DFT results

According to OFR2, Ti3Nb3Ir2 in Pmm2 (remark: doubtful: it includes the strain energy of another functional's geometry) has a formation enthalpy of -0.55 eV per atom.
According to PBEsol, NiTe₂ (nickel ditelluride) in Pnnm has a frequency of the lowest Γ-point optical mode (negative values denote imaginary frequencies) of 62.24 cm^-1.
At the r2SCAN+rVV10 level, SnCd₃S₃Te in R3m (fixed Cd₃ZnS₃Te cell) shows a calculated band gap Eg of 1.19 eV.
According to LAK, Zr4Te3Se in C2 (remark: doubtful: it includes the strain energy of another functional's geometry) has a formation enthalpy of -0.94 eV per atom.
At the PET-OMat-S (machine-learned potential) level, ordered GaP₀.₄As₀.₄Sb₀.₂ in I-4m2 shows a frequency of the lowest Γ-point optical mode (negative values denote imaginary frequencies) of 51.30 cm^-1, a direction-averaged lattice contribution to the thermal conductivity at 300 K of 17.38 W/m-K, a κL perpendicular to c at 300 K of 20.39 W/m-K and an average lattice thermal conductivity of the isotopically pure crystal at 300 K of 17.70 W/m-K.
According to BEEF-vdW, CaMoO₄ (calcium molybdate) in Cmcm (remark: doubtful: it includes the strain energy of another functional's geometry) has a formation enthalpy of -2.58 eV per atom. As measured, CaMoO4 (I41/a) has a formation enthalpy of -1541.4 kJ/mol, or -2.6626 eV/atom (single crystal, 298 K).
According to PBEsol, ordered In₀.₅Al₀.₅P₀.₅As₀.₅ in P3m1 (P = 3 GPa) has a volume per atom of 23.2 A^3/atom.
According to GFN1-xTB (tight binding), In₅NP₃As in Imm2 (-3% strain applied along the [100] axis) has a volume per atom of 24.4 A^3/atom.